{"formula": "Al2CuNaTe4", "sg": "Pmn21", "xc": "r²SCAN+rVV10", "magnetic moment [Bohr magnetons per atom]": 0.00}